Simulation summary

- Cd$_3$MgS$_2$Se$_2$ (Fmm2, orthorhombic): r2SCAN V/N 26 A^3/atom
- Na6OPo2 (P-3m1): PBEsol (remark: doubtful) orientationally averaged electronic relative permittivity ε$_r$,∞ 6.266, mean long-wavelength refractive index 2.503